Calculated properties

At the GGA-PBEsol level, ordered Zr0.5Ti0.5GeTe (P4mm, tetragonal) shows an incompressibility of 100 GPa.